DFT results

According to GGA-PBEsol, ordered ZnSe<sub>0.8</sub>Te<sub>0.2</sub> (100) (space group I-4m2, #119) (4.1-Å-thick slab) has an avg. NN distance r<sub>NN</sub> of 2.384 angstrom, a film thickness measured between the outermost atomic centers of 2.943 angstrom and a shortest interatomic contact of 2.357 angstrom.
At the GGA-PBE level, GaInPAs (11-20) (space group R3m, #160) (8.3-Å-thick slab) shows an avg. NN distance r<sub>NN</sub> of 2.440 angstrom, a film thickness measured between the outermost atomic centers of 6.805 angstrom and a shortest interatomic contact of 2.344 angstrom.
According to rev-vdW-DF2, a 2D form of VHf<sub>2</sub>S<sub>3</sub>Te<sub>3</sub> (space group Cm, #8) (2 ML) (remark: doubtful) has an avg. NN distance r<sub>NN</sub> of 2.564 angstrom, a separation of the outermost nuclei along the surface normal of 9.690 angstrom and an average layer spacing d<sub>avg</sub> of 6.353 angstrom.
According to GGA-PBEsol, Al<sub>2</sub>Ga<sub>2</sub>InAs<sub>5</sub> (11-20) (space group R3m, #160) (6.1-Å-thick slab) has an avg. NN distance r<sub>NN</sub> of 2.471 angstrom, a film thickness measured between the outermost atomic centers of 4.874 angstrom and a shortest interatomic contact of 2.433 angstrom.
At the GGA-PBEsol level, NiSrO<sub>2</sub> (001) (space group Cmcm, #63) (7.4-Å-thick slab) shows an avg. NN distance r<sub>NN</sub> of 2.006 angstrom, a film thickness measured between the outermost atomic centers of 5.662 angstrom and a shortest interatomic contact of 1.811 angstrom.
At the GGA-PBE level, tetragonal scheelite bismuth orthovanadate (001) (space group I4<sub>1</sub>/a, #88) (11.8-Å-thick slab) shows an avg. NN distance r<sub>NN</sub> of 1.832 angstrom, a film thickness measured between the outermost atomic centers of 10.62 angstrom and a shortest interatomic contact of 1.668 angstrom.
According to GGA-PBEsol, GaBAl<sub>2</sub>As<sub>2</sub>Sb<sub>2</sub> (010) (space group Cm, #8) (8.0-Å-thick slab) has an avg. NN distance r<sub>NN</sub> of 2.311 angstrom, a film thickness measured between the outermost atomic centers of 7.219 angstrom and a shortest interatomic contact of 2.029 angstrom.
At the GGA-PBEsol level, PtTe (10-10) (space group P6<sub>3</sub>/mmc, #194) (11.0-Å-thick slab) shows an avg. NN distance r<sub>NN</sub> of 2.758 angstrom, a film thickness measured between the outermost atomic centers of 9.496 angstrom and a shortest interatomic contact of 2.744 angstrom.
At the LDA level, 9R-zinc(II) sulfide (11-20) (3.7-Å-thick slab) shows an avg. NN distance r<sub>NN</sub> of 2.216 angstrom, a film thickness measured between the outermost atomic centers of 2.226 angstrom and a shortest interatomic contact of 2.215 angstrom.
At the GGA-PBEsol level, NiPdCo (11-20) (space group P3m1, #156) (3.9-Å-thick slab) shows an avg. NN distance r<sub>NN</sub> of 2.370 angstrom, a film thickness measured between the outermost atomic centers of 2.712 angstrom and a shortest interatomic contact of 2.184 angstrom.
At the GGA-PBE level, Ta<sub>2</sub>HfC<sub>3</sub> (001) (space group Immm, #71) (19.2-Å-thick slab) shows an avg. NN distance r<sub>NN</sub> of 2.229 angstrom, a film thickness measured between the outermost atomic centers of 17.70 angstrom and a shortest interatomic contact of 2.116 angstrom.
According to GGA-PBE, cubic tin monotelluride (110) (13.6-Å-thick slab) has an avg. NN distance r<sub>NN</sub> of 3.016 angstrom, a film thickness measured between the outermost atomic centers of 11.56 angstrom and a shortest interatomic contact of 3.004 angstrom.
At the GGA-PBE level, AlInO<sub>3</sub> (11-20) (space group R3c, #161) (7.8-Å-thick slab) shows an avg. NN distance r<sub>NN</sub> of 1.914 angstrom, a film thickness measured between the outermost atomic centers of 7.105 angstrom and a shortest interatomic contact of 1.811 angstrom.
According to GGA-PBE, the (010) surface of monoclinic Li2ZrO3 (space group C2/c) (9.1 Å film) has an avg. NN distance r<sub>NN</sub> of 1.939 angstrom, a film thickness measured between the outermost atomic centers of 7.980 angstrom and a shortest interatomic contact of 1.910 angstrom.
At the GGA-PBEsol level, a 2D form of Sb<sub>2</sub>Te<sub>2</sub>Se shows an avg. NN distance r<sub>NN</sub> of 2.815 angstrom, a separation of the outermost nuclei along the surface normal of 6.613 angstrom, a unit cell dimension a of 4.161 angstrom, a cell parameter along the b axis of 9.646 angstrom, a mean interatomic distance between selenium and its 3 nearest neighbouring atoms of 2.852 angstrom and a mean interatomic distance between tellurium and its 3 nearest neighbouring atoms of 2.970 angstrom.
According to GGA-PBE, PbSi<sub>4</sub>Ge<sub>5</sub> (100) (space group I-4m2, #119) (6.1-Å-thick slab) (remark: doubtful: the cells may differ in a second way, such as a distortion that only some of them made, so their differences needn't come from the stated change) has an avg. NN distance r<sub>NN</sub> of 2.481 angstrom, a film thickness measured between the outermost atomic centers of 5.139 angstrom and a shortest interatomic contact of 2.407 angstrom.
At the GGA-PBE level, TiHfSr<sub>2</sub>O<sub>6</sub> (100) (space group I4/m, #87) (5.7-Å-thick slab) shows an avg. NN distance r<sub>NN</sub> of 2.027 angstrom, a film thickness measured between the outermost atomic centers of 4.782 angstrom and a shortest interatomic contact of 1.772 angstrom.
According to PBE+D3(BJ), a 2D form of SnHfZr<sub>2</sub>Te<sub>8</sub> (space group P2/m, #10) (2 ML) has an avg. NN distance r<sub>NN</sub> of 2.878 angstrom, a separation of the outermost nuclei along the surface normal of 10.22 angstrom and an average layer spacing d<sub>avg</sub> of 6.598 angstrom.
At the GGA-PBE level, Fe<sub>2</sub>KAs<sub>2</sub> (101) (space group I4/mmm, #139) (3.6-Å-thick slab) shows an avg. NN distance r<sub>NN</sub> of 2.541 angstrom, a film thickness measured between the outermost atomic centers of 2.644 angstrom and a shortest interatomic contact of 2.330 angstrom.
According to GGA-PBEsol, Ni<sub>2</sub>Fe<sub>3</sub> (110) (space group C2/m, #12) (7.5-Å-thick slab) has an avg. NN distance r<sub>NN</sub> of 2.331 angstrom, a film thickness measured between the outermost atomic centers of 6.664 angstrom and a shortest interatomic contact of 2.278 angstrom.
At the GGA-PBEsol level, SnPbSSe (11-20) (space group R3m, #160) (6.3-Å-thick slab) shows an avg. NN distance r<sub>NN</sub> of 2.641 angstrom, a film thickness measured between the outermost atomic centers of 4.122 angstrom and a shortest interatomic contact of 2.423 angstrom.
At the GGA-PBEsol level, the (001) surface of Pt (space group Fm-3m) (9.8 Å film) shows an avg. NN distance r<sub>NN</sub> of 2.739 angstrom, a film thickness measured between the outermost atomic centers of 7.708 angstrom and a shortest interatomic contact of 2.733 angstrom.
According to GGA-PBE, TiSi2-type titanium digermanide (010) (10.8-Å-thick slab) has an avg. NN distance r<sub>NN</sub> of 2.625 angstrom, a film thickness measured between the outermost atomic centers of 9.884 angstrom and a shortest interatomic contact of 2.578 angstrom.
According to GGA-PBE, the (110) surface of TiNbRu2 (space group Fm-3m) (8.8 Å film) has an avg. NN distance r<sub>NN</sub> of 2.623 angstrom, a film thickness measured between the outermost atomic centers of 6.765 angstrom and a shortest interatomic contact of 2.525 angstrom.